First-principles data

With DFT-PBE, we obtain for trigonal AuIn2Sb2 (No. 164) (remark: doubtful) a N(E) within ~0.2 eV of EF of 0.501 states/eV per atom. Calculations on ZrW2 (Fd-3m) (-1.2% biaxial strain in the (001) plane) with DFT (LDA) yield a N(E) within ~0.2 eV of EF of 0.481 states/eV per atom. Calculations on monoclinic HfWMo2N4 (No. 12) with DFT-PBE yield a N(E) within ~0.2 eV of EF of 0.366 states/eV per atom. Calculations on orthorhombic MoVC2 (No. 51) (biaxially strained by +1.5% in the (010) plane) with WC yield a N(E) within ~0.2 eV of EF of 0.623 states/eV per atom. Calculations on Ti (Fm-3m) (at 2 GPa) with optB88-vdW yield a N(E) within ~0.2 eV of EF of 1.660 states/eV per atom, an average Fermi velocity of 3.593 10⁵ m/s and an enthalpy with the P6/mmm phase taken as zero of 75.10 meV/atom. With optB88-vdW, we obtain for hexagonal TaMo3As4 (No. 187) (under uniaxial strain of -1% in the [0001] direction) a N(E) within ~0.2 eV of EF of 0.435 states/eV per atom, an E_strained − E_unstrained of 1.510 meV/atom and a stress along the uniaxial loading direction (positive for tension) of -2.683 GPa. With MS2, we obtain for D019 Mg3Al (remark: doubtful) a N(E) within ~0.2 eV of EF of 0.461 states/eV per atom. With DFT (r2SCAN), we obtain for rhombohedral V4NbN5 (No. 166) a N(E) within ~0.2 eV of EF of 0.758 states/eV per atom.